Task: estimate the DFT (PBEsol) result for the (100) surface of Fe8Si (I4/mmm) (10.9 Å film) (remark: doubtful).
Answer: magnetic moment per atom 1.02 Bohr magnetons per atom

Task: estimate the PET-OMat-S (machine-learned potential) result for RhCa2 (I4/mcm, tetragonal) (remark: without LO-TO splitting).
Answer: highest phonon wavenumber at q = 0 (without LO–TO splitting) 211 cm⁻¹

Q: What does DFT (PBEsol) give for the (100) face of NbSiC2 (Pmn2_1, orthorhombic) (4.8 Å slab)?
A: The near-Fermi-level density of states (DOS, window half-width ≈ 0.2 eV) is 0.256 states/eV per atom.

Q: What does DFT (r2SCAN) give for the (110) face of HgBeS2 (I-42d, tetragonal) (3.8 Å slab)?
A: The electron affinity (EA) is 3.85 eV.

Task: estimate the DFT (r2SCAN) result for the (100) face of Ag2Mg5Ca (Immm, orthorhombic) (7.2 Å slab).
Answer: near-Fermi-level density of states (DOS, window half-width ≈ 0.2 eV) 0.528 states/eV per atom

Q: What does DFT (r2SCAN) give for the (010) face of HfBa2OS3 (Immm, orthorhombic) (7.5 Å slab)?
A: The E_surf is 0.77 J m⁻².

Task: estimate the CAM-B3LYP result for Ga7InP8 (Amm2, orthorhombic).
Answer: calculated largest Eg near the Fermi energy 4.911 eV and calculated energy separation between the highest filled and lowest empty states 4.911 eV

Q: What does BEEF-vdW give for Ga substituting for Sn (site 2 of 4) in Sn4Si3Ge5 (Cm) (12.5% Ga)?
A: The near-Fermi-level density of states (DOS, window half-width ≈ 0.4 eV) is 0.136 states/eV per atom.

Task: estimate the DFT (r2SCAN) result for a Mn-on-Co substitution (Mn_Co) in CsCl-type cobalt monosilicide (Pm-3m, cubic) (1 out of 16).
Answer: lattice parameter a 2.759 Å, mean distance between the dopant and its 8 nearest neighbours 2.367 Å and relative change in volume per atom -0.455 %

Task: estimate the DFT (r2SCAN) result for the (100) face of Bi2Ba4O (I4mm, tetragonal) (10.4 Å slab).
Answer: E_surf 0.56 J m⁻²

Task: estimate the HSEsol result for ZnCdMg2O4 (I-42m, tetragonal).
Answer: calculated largest Eg near the Fermi energy 2.915 eV and calculated energy separation between the highest filled and lowest empty states 2.915 eV

Task: estimate the BLYP result for a C-on-N substitution (C_N) in In4NP2As (Pmm2, orthorhombic) (1 out of 4).
Answer: near-Fermi-level density of states (DOS, window half-width ≈ 0.4 eV) 0.178 states/eV per atom